crystal & space group & theory & result \\
\hline
Ti$_{4}$AlSi$_{7}$ & I$\bar{4}$m2 & DFT (r2SCAN) & crystal density 4.00 g/cc; formation energy ΔE$_{cp}$ relative to the most competing phases -9 meV atom⁻¹; cohesive energy 5.14 eV per atom; N(E$_{F}$) 0.27 per eV per atom \\
Cd$_{3}$(BO$_{3}$)$_{2}$ & P$\bar{1}$ & DFT (r2SCAN) & crystal density 5.61 g/cc; formation energy ΔE$_{cp}$ relative to the most competing phases -6 meV atom⁻¹; cohesive energy 4.88 eV per atom \\
Ag2HgSnTe2Se2 & C2 & r2SCAN+rVV10 & crystal density 6.48 g/cc; formation energy ΔE$_{cp}$ relative to the most competing phases 41 meV atom⁻¹; cohesive energy 2.82 eV per atom \\
Rh$_{2}$AuSn$_{4}$ & C2/m & DFT (r2SCAN) & crystal density 10.03 g/cc; formation energy ΔE$_{cp}$ relative to the most competing phases 25 meV atom⁻¹; cohesive energy 4.25 eV per atom; N(E$_{F}$) 0.39 per eV per atom \\